DFT results

Within RPBE//r²SCAN+rVV10, the etch reaction Ir(s) + 2 HCl(g) + 3 CO(g) → IrCl2(CO)3(g) + H2(g) of bulk Ir (space group Fm-3m) (remark: only r2SCAN+rVV10 has a lab check's verdict) is found to have an overall reaction energy per removed atom of -1.23 eV.

Within harmonic transition-state theory on optB88-vdW//rev-vdW-DF2, the dissociation of adsorbed CCHCHCCHC(C)O into adsorbed CCHCHCCHCC and O on Rh(211) (remark: the same calculation in rev-vdW-DF2 missed its lab check on barriers) is found to have a log₁₀ of the forward rate constant k_f (s⁻¹) at 200 °C of 4.8, a log₁₀ of the forward rate constant k_f (s⁻¹) at 300 °C of 6.3, a log₁₀ of the forward rate constant k_f (s⁻¹) at 400 °C of 7.4 and a log10 of the site-normalized backward rate constant in s⁻¹ at unit coverages, 300 °C of 3.2.

Within r2SCAN, chlorine substituting for oxygen in amorphous indium gallium zinc oxide (In:Ga:Zn = 10:1:1) (parent site O, CN = 3: Ga (1.84 Å), In (2.04 Å), In (2.14 Å)) (remark: a learned potential made the glass; not checked against measurements; one site in one model; includes a lasting rearrangement of the glass) is found to have an incorporation energy of ½Cl2 into the O vacancy (initial charge 0, final charge +1, Fermi energy at the CBM, negative if exothermic) of -2.24 eV and an incorporation energy of ½Cl2 into the O vacancy (initial charge +2, final charge +1, Fermi energy at the CBM, negative if exothermic) of -1.84 eV.

The reaction [C5HF6O2]* + MoCl5 → Cl* + [C5HF6O2]MoCl4 at a full inhibitor layer of hexafluoroacetylacetone (enol) (bound by Hhfac + OH* → C5HO2F6* + H2O; 2.7 per nm²), less one molecule per cell, on OH-terminated amorphous Al2O3 (7.2 OH nm⁻²) (slab cell with a surface area of 1.11 nm²) was studied in r²SCAN+rVV10 (remark: not checked against measurements; one patch of a glass that a learned potential made; the separated products may be too high; the slab has a lower form), where its reaction energy from the separated reactants to the separated products equals 0.36 eV.

Within rev-vdW-DF2, the reaction MoF2* + H* → MoF* + HF* on the Mo(111) surface (remark: this method missed its lab check) is found to have a ΔE‡ from the separately adsorbed reactants of 1.71 eV.

Within PBEsol, Co (space group Fm-3m) (remark: not checked against measurements) is found to have a bulk ballistic conductance per unit area along [110] at room temperature of 1.66 ×10¹⁵ S/m².

Within r2SCAN, an O atom (bonded to 1 In and 3 Zn; 3.85 Å from the defect) at an O vacancy (charge +2; the missing O was bonded to 1 In and 3 Zn; nearest metals Zn at 2.2 Å, In at 2.4 Å, Zn at 2.8 Å, Ga at 3.0 Å and Zn at 3.0 Å) in non-crystalline In–Ga–Zn oxide with [In]:[Ga]:[Zn] = 1:3:6 (remark: such values missed their lab check; a learned potential made the glass) is found to have an electric quadrupole coupling constant C_Q of the O-17 nucleus of -1.88 MHz and an EFG asymmetry parameter η of 0.30.

An O atom (bonded to 2 Si at 1.64 to 1.70 Å with an angle of 102°; 3.6 Å from the defect's centre; 3.2 Å into the amorphous SiO2 from the electrode's outer plane) at Cl on O's site (2.0 Å into the amorphous SiO2 from the electrode's outer plane) in a stack of amorphous SiO2 between Mo(110) electrodes with 1.8 more O per nm² was studied in r²SCAN ΔSCF (remark: atoms' shifts narrowly missed their lab check; one small model of the interface; the stack has a lower, rebuilt form; includes a wider rearrangement of the stack; atoms move off their sites), where its O 1s BE shift vs. the same atom without the defect equals -1.24 eV.

gaseous Ta(SH)⁺ (quartet, cation of: (sulfanyl)tantalum) was studied in PBE0-D3(BJ)//ωB97X-D3(BJ) (remark: the doublet is spin-contaminated, so the true gap may differ much), where its electronic energy difference E(doublet) − E(quartet) equals 0.35 eV.

Within CCSD(T)//PBE0-D3(BJ), the gas-phase reaction Li(NEt2) → LiH + EtN=CHMe (remark: not checked against measurements; the saddle lies below the separated products) is found to have a one-step activation enthalpy at 298 K of 90.4 kJ/mol.

gaseous VOCl2⁻ (triplet, anion of: dichlorooxovanadium) was studied in ωB97X-D3(BJ), where its harm. freq. (mode 1/6, ascending) equals 100 1/cm, its harm. freq. (mode 2/6, ascending) equals 152 1/cm, its harm. freq. (mode 3/6, ascending) equals 182 1/cm, its harm. freq. (mode 4/6, ascending) equals 314 1/cm, its harm. freq. (mode 5/6, ascending) equals 394 1/cm and its harm. freq. (mode 6/6, ascending) equals 1050 1/cm.

Within PBE0-D3(BJ)//ωB97X-D3(BJ), the gas-phase ion-pair formation e⁻ + PCl2(NEtMe) → PCl(NEtMe)⁺ + Cl⁻ + e⁻ (remark: not checked against measurements) is found to have a thermochemical threshold at 0 K of 6.56 eV.

Within RPBE//r²SCAN+rVV10, the reaction butanal → C4H7O* + H* (by C-H scission, on the surface's metal atoms) on bare TiN(100) (1.16 nm² cell) (remark: r2SCAN+rVV10 missed its lab check on barriers) is found to have an activation barrier relative to the adsorbed state of 1.15 eV and a TS energy relative to separated reactants of 1.00 eV.

the gas-phase DEA channel InCl3(OH2) + e⁻ → InCl3⁻ + H2O was studied in ωB97M-V//ωB97X-D3(BJ) (remark: not checked against measurements), where its thermochemical threshold at 0 K equals -1.61 eV.

Within transition-state theory on r²SCAN+rVV10, the reaction [C6H4N3]* + MoCl5 → Cl* + [C6H4N3]MoCl4 at a full inhibitor layer of benzotriazole (bound by benzotriazole + OH* → C6H4N3* + H2O; 2.1 per nm²), less one molecule per cell, on OH-terminated amorphous SiO2 (4.1 OH nm⁻²) (1.45 nm² surface unit cell, gas-phase pressure of 10 Pa) (remark: not checked against measurements; from a constrained structure, not a true saddle; one patch of a glass that a learned potential made; the reference layer relaxed to a lower form; the slab has a lower form; with estimated vibrations) is found to have a log10 A (s⁻¹), reaction from the adsorbed state, 400 °C of 13.2 and a log10 of the rate constant from the adsorbed state in s⁻¹ at 400 °C of -1.5.

Within PBE0-D3(BJ)//ωB97X-D3(BJ), gaseous BEt2Cl (name: chlorodiethylborane) (remark: not checked against measurements; the ion is at best metastable) is found to have an EA_adiab of -0.26 eV and an anion vertical detachment energy of 0.62 eV.

gaseous FeF2(CO)2 (name: dicarbonyldifluoroiron) was studied in binary-encounter-Bethe (BEB) theory on Hartree-Fock orbitals with an ωB97M-V threshold (remark: not checked against measurements; Hartree-Fock's electronic state may differ from DFT's), where its total electron impact ionisation cross-section at 10 eV equals 0.00996 Å², its total electron impact ionisation cross-section at 12 eV equals 0.0547 Å², its total electron impact ionisation cross-section at 15 eV equals 0.159 Å², its total electron impact ionisation cross-section at 20 eV equals 1.19 Å², its total electron impact ionisation cross-section at 30 eV equals 4.08 Å² and its total electron impact ionisation cross-section at 50 eV equals 7.33 Å².

Within r2SCAN, an O atom (bonded to 2 In and 1 Ga; 3.33 Å from the defect) at an O vacancy (charge 0; the missing O was bonded to 2 In and 1 Ga; nearest metals Ga at 1.5 Å, In at 1.7 Å, In at 2.7 Å, Ga at 3.1 Å and Ga at 3.2 Å) in indium gallium oxide (amorphous, 1 In per 1 Ga) (remark: not checked against measurements; a learned potential made the glass; with the core hole its sign may differ) is found to have a ΔE_B(O 1s, initial state) with respect to the pristine-film O average of -0.40 eV and a defect-induced initial-state shift in the O 1s binding energy of the same atom of -0.10 eV.

Within HSE06 on r²SCAN geometries, an O atom (bonded to 3 Ga; 1.74 Å from the defect) at an O vacancy (charge 0; the missing O was bonded to 1 In and 2 Ga; nearest metals Ga at 1.4 Å, Ga at 2.0 Å, In at 2.1 Å, Ga at 3.4 Å and Ga at 3.4 Å) in indium gallium oxide (amorphous, 1 In per 2 Ga) (remark: such values missed their lab check; a learned potential made the glass) is found to have an electric quadrupole coupling constant C_Q of the O-17 nucleus of 5.09 MHz.

Within r²SCAN+rVV10, a Pca2_1 HfO2 (101) slab in vacuum (8 cation layers) (polar c axis, 1 O adsorbed as peroxide per 36 Å² cell on each surface) (remark: not checked against measurements; it may have no barrier to the lower form; only metastable) is found to have a relative polar displacement (film center/bulk, along P_bulk) of 46 %, a magnitude of the in-plane relative cation–anion displacement in the middle of the slab of 0.148 Å and a polar displacement Δz (cation minus anion) in the central layers of the slab, toward the positive surface of 0.054 Å.

The reaction O-Ti(OiPr)3* + H2O → O-Ti(OH)(OiPr)2* + iPrOH (co-reactant's ligand exchange; following O-H* + Ti(OiPr)4 → O-Ti(OiPr)3* + iPrOH; the grafted Ti is bonded to one O and one OH of the surface) on amorphous InGaZnO4 with a surface OH concentration of 6.9 per nm² (lateral cell area of 1.16 nm²) was studied in r²SCAN+rVV10 (remark: this method missed its lab check on barriers; one patch of a glass that a learned potential made), where its E_a from the adsorbed state equals 0.95 eV, its transition state energy with respect to the isolated reactants equals -0.04 eV, its reverse barrier from the adsorbed products equals 0.42 eV and its energetic span δE, max(E_j − E_i) with state j after state i, desorption included equals 1.13 eV.

Within ωB97M-V//ωB97X-D3(BJ), the gas-phase dissociation MoCpF⁻ → MoF⁻ + Cp (remark: not checked against measurements; a ground state's spin is unsure) is found to have a dissociation energy at 0 K of 3.67 eV.

Within r²SCAN+rVV10//rev-vdW-DF2, the reaction Al(acac)I2* → AlI2* + acac* on Al/Ni-terminated NiAl(110) (acac: acetylacetonate) (remark: this method puts whole depositions too far uphill) is found to have a ΔE_r (each adsorbed species calculated separately) of 0.44 eV.

the gas-phase abstraction Co(acac)2 + H → Co(CH3C(O)CHC(CH2)O)(acac) + H2 (acac: acetylacetonate) was studied in ωB97X-D3(BJ), where its activation entropy at 298 K and 1 bar (from separated reactants, quintet path) equals -87.2 J/(mol K) and its zero-point contribution to the activation enthalpy (from separated reactants, quintet path) equals -6.5 kJ/mol.